r²SCAN+rVV10 run on amorphous HfO2 film surface with an areal OH density of 6.7/nm², reaction O-H* + HfCl4 → O-HfCl3* + HCl at a full inhibitor layer of FC6H4NH2 (bound by FC6H4NH2 + OH* → C6H5NF* + H2O; 3.3 per nm²), less one molecule per cell,, A = 1.19 nm² per cell (remark: one patch of a glass that a learned potential made) finished: reacting H-Cl distance at the transition state = 1.30 Å, reacting Hf-O distance at the transition state = 2.00 Å, reacting O-H distance at the transition state (shortest of 3) = 0.97 Å, reacting O-H distance at the transition state (longest of 3) = 2.68 Å, reacting Hf-Cl distance at the transition state = 2.84 Å
r²SCAN+rVV10 run on amorphous Al2O3 with 7.2 OH per nm², reaction O-H* + GaCl3 → O-GaCl2* + HCl at a full inhibitor layer of aniline (bound by aniline + OH* → C6H6N* + H2O; 4.5 per nm²), less one molecule per cell,, 1.11 nm² cell (remark: one patch of a glass that a learned potential made; the slab has a lower form) finished: reacting H-Cl distance at the transition state = 1.43 Å, reacting Ga-O distance at the transition state = 2.06 Å, reacting O-H distance at the transition state = 1.47 Å, reacting Ga-Cl distance at the transition state = 3.45 Å
r²SCAN+rVV10 run on amorphous SiO2 film surface with an areal OH density of 4.1/nm², reaction O-H* + HfCl4 → O-HfCl3* + HCl at a full inhibitor layer of benzoic acid (bound by PhCOOH + OH* → C7H5O2* + H2O; 3.4 per nm²), A = 1.45 nm² per cell (remark: one patch of a glass that a learned potential made; the slab has a lower form) finished: reacting H-Cl distance at the transition state = 1.33 Å, reacting Hf-O distance at the transition state = 2.06 Å, reacting O-H distance at the transition state = 1.66 Å, reacting Hf-Cl distance at the transition state = 2.68 Å
r²SCAN+rVV10 run on amorphous WO3 with an OH density of 4.1 nm⁻², as a model of native W oxide, reaction O-H* + HfCl4 → O-HfCl3* + HCl at a full inhibitor layer of trimethoxy(propyl)silane (bound by Si(nPr)(OMe)3 + H* → SiC5H13O2* + CH4O; 2.0 per nm²), less one molecule per cell,, A = 1.46 nm² per cell (remark: an unconfirmed saddle; one patch of a glass that a learned potential made) finished: reacting H-Cl distance at the transition state = 1.50 Å, reacting Hf-O distance at the transition state = 2.15 Å, reacting O-H distance at the transition state = 1.26 Å, reacting Hf-Cl distance at the transition state = 2.84 Å